Calculated properties

compound & case & functional & remark & (+2/0) charge transition level above the a-La2O3 VBM [eV] \\
\hline
near-interfacial V_O in an amorphous La2O3/SiO2 bilayer, both layers amorphous & 1.8 Å into the amorphous La2O3 from interface 1, at a site bonded to 4 La & TASK & one site in one model; the glass itself may hold the carrier; the defect moves or rebonds away from this site; not converged with the cell's size; a lower structure may be missing; the same calculation in HSE06 missed its lab check & 4.22 \\